First-principles data

crystal & symmetry & system & method & remark & result \\
\hline
Hf5TaSiC3 & P3m1 & - & MN15-L & - & reflectance R at λ = 589 nm 53.16 %; refractive index at 589 nm 3.347; extinction coefficient at 589 nm 3.112; refractive index at 193 nm 1.630; extinction coefficient at 193 nm 1.897 \\
hafnium triselenide (HfSe$_{3}$) & P2$_{1}$/m & - & rev-vdW-DF2 & - & reflectance R at λ = 589 nm 34.02 %; refractive index at 589 nm 3.230; extinction coefficient at 589 nm 1.300; refractive index at 193 nm 1.796; extinction coefficient at 193 nm 2.262 \\
Ti-Fe-Ga compound Ti$_{3}$Fe$_{4}$Ga & P4/mmm & ε$_{biax}$ = +4.5% in the (001) plane, all other strains zero & r2SCAN & - & reflectance R at λ = 589 nm 57.95 %; refractive index at 589 nm 4.900; extinction coefficient at 589 nm 3.436; refractive index at 193 nm 1.243; extinction coefficient at 193 nm 2.114 \\
Ag$_{2}$HgSnS$_{2}$Se$_{2}$ & Amm2 & - & TM & doubtful: the cells may differ in a second way, such as a distortion that only some of them made, so their differences needn't come from the stated change & reflectance R at λ = 589 nm 28.54 %; refractive index at 589 nm 3.063; extinction coefficient at 589 nm 0.797; refractive index at 193 nm 1.966; extinction coefficient at 193 nm 1.837 \\
chromium iridium telluride CrIrTe & Cmcm & at 2 GPa & r²SCAN+D3(BJ) & - & reflectance R at λ = 589 nm 55.87 %; refractive index at 589 nm 4.970; extinction coefficient at 589 nm 3.068; refractive index at 193 nm 1.516; extinction coefficient at 193 nm 1.940 \\
tetragonal PbFeBa$_2$S$_6$ & P4/mmm & - & PBEsol & - & reflectance R at λ = 589 nm 29.37 %; refractive index at 589 nm 1.808; extinction coefficient at 589 nm 1.534; refractive index at 193 nm 1.644; extinction coefficient at 193 nm 1.540 \\
Sc3Sn & Pm-3m & - & SCAN & - & reflectance R at λ = 589 nm 52.13 %; refractive index at 589 nm 2.898; extinction coefficient at 589 nm 3.004; refractive index at 193 nm 1.057; extinction coefficient at 193 nm 2.292 \\
ScPd2Li & Fm-3m & on the lattice of ScPd2Pb & AM05 & - & reflectance R at λ = 589 nm 47.63 %; refractive index at 589 nm 2.358; extinction coefficient at 589 nm 2.595; refractive index at 193 nm 0.647; extinction coefficient at 193 nm 1.585 \\
Cu$_{2}$InBSe$_{4}$ & Aem2 & - & PBEsol & doubtful: it relaxed to a cell whose proportions differ from the given one's by over 8% & reflectance R at λ = 589 nm 30.56 %; refractive index at 589 nm 3.027; extinction coefficient at 589 nm 1.105; refractive index at 193 nm 1.876; extinction coefficient at 193 nm 2.045 \\
Cs3WO8 & I-42m & - & TM & - & reflectance R at λ = 589 nm 8.252 %; refractive index at 589 nm 1.806; extinction coefficient at 589 nm 0.002; refractive index at 193 nm 2.063; extinction coefficient at 193 nm 0.837 \\
Mn4NiAl5 & P4/mmm & - & r2SCAN & - & reflectance R at λ = 589 nm 48.80 %; refractive index at 589 nm 2.632; extinction coefficient at 589 nm 2.715; refractive index at 193 nm 1.857; extinction coefficient at 193 nm 2.439 \\
CrB-type NbB & Cmcm & +2% biaxial strain in the (010) plane & r2SCAN & - & reflectance R at λ = 589 nm 52.77 %; refractive index at 589 nm 3.163; extinction coefficient at 589 nm 3.076; refractive index at 193 nm 2.001; extinction coefficient at 193 nm 2.206 \\
AgCu2O4 & Imma & -1.5% biaxial strain in the (010) plane, other dimensions held & PBEsol & - & reflectance R at λ = 589 nm 40.47 %; refractive index at 589 nm 2.684; extinction coefficient at 589 nm 2.112; refractive index at 193 nm 1.576; extinction coefficient at 193 nm 1.377 \\
molybdenum(III) chloride (MoCl$_{3}$) & Pm$\bar{3}$m & at 0.5 GPa & PBEsol & doubtful: two programs disagree under PBEsol & reflectance R at λ = 589 nm 38.05 %; refractive index at 589 nm 0.305; extinction coefficient at 589 nm 0.517; extinction coefficient at 193 nm 0.966 \\
Nb-Ir-Ag-Al compound NbIrAgAl & P4$_{2}$/mmc & lattice parameters set to NbIrCuAl values & PBEsol & - & reflectance R at λ = 589 nm 51.25 %; refractive index at 589 nm 3.359; extinction coefficient at 589 nm 2.926; refractive index at 193 nm 1.931; extinction coefficient at 193 nm 2.402 \\
kesterite CdCu$_{2}$GeSe$_{4}$ & - & lattice parameters set to MgCu$_{2}$GeSe$_{4}$ values & SOGGA & - & reflectance R at λ = 589 nm 26.59 %; refractive index at 589 nm 2.877; extinction coefficient at 589 nm 0.803; refractive index at 193 nm 1.957; extinction coefficient at 193 nm 2.064 \\